DFT results

1. Cu₂MnO₄ (Fdd2): r2SCAN+U volume 11.1 Å³ per atom
2. Hf₂MoIn (P4/mmm): r²SCAN (remark: metallic, and in good metals electrons carry most of the heat) electronic thermal conductivity by Wiedemann Franz at 300 K 24 W/(m K), bulk over shear modulus 2.18, longitudinal sound speed 4.25 km/s, transverse sound speed 2.27 km/s, mean sound speed 2.53 km/s, Debye temperature 278 K, minimum lattice thermal conductivity 0.66 W/(m K)
3. PdCu₂ (C2/m): r²SCAN interband ε2 (0.5 eV) 42, interband ε2 (0.75 eV) 16, interband ε2 (1 eV) 20, interband ε2 (1.25 eV) 23, interband ε2 (1.5 eV) 25, interband ε2 (2 eV) 16
4. YbCr₄Al₈ (I4/mmm): r²SCAN mean spins with what they induce (Cr) 3.3 μB
5. TaV₅Cr₆ (Cmmm): r²SCAN states at the Fermi level per eV per atom of its element (Ta 5d) 0.66, states at the Fermi level per eV per atom of its element (V 3d) 0.90, states at the Fermi level per eV per atom of its element (Cr 3d) 0.67
6. Sc₃NiRu₂Ga₃ (P6̄2m): r²SCAN mean Bader basin volume (Sc) 10.6 Å³, mean Bader basin volume (Ni) 16.0 Å³, mean Bader basin volume (Ru) 23.4 Å³, mean Bader basin volume (Ga) 16.8 Å³
7. Pt3Bi2Se2 (I213): r²SCAN shear modulus 14.4 GPa, Young's modulus 40.6 GPa, Poisson ratio 0.41, density 12.1 g/cm³, hydrostatic bulk modulus 77.5 GPa, universal anisotropy index 1.2
8. SrSc4Si5O17 (P21/m): r2SCAN shifted to the HSE06 gap onset of direct absorption at 1 per μm 6.70 eV, calculated onset above band gap 0.22 eV, onset of direct absorption at 10 per μm 7.11 eV, direct absorption at 589 nm 0.00 per μm, efficiency of an ideal solar cell 0.5 μm thick by direct absorption 0.0 %